According to harmonic transition-state theory on rev-vdW-DF2, the surface step NH3* + O* → NH2* + OH* on the (100) face of iridium (remark: this method missed its lab check on barriers) has a log10 of the reverse reaction rate per site in s⁻¹ at unit coverages and 300 °C of 5.9.